First-principles data

Calculations on tetragonal TaTiPt₂ (P4/mmm, #123) with r2SCAN meta-GGA yield a V/N of 16.3 A^3/atom.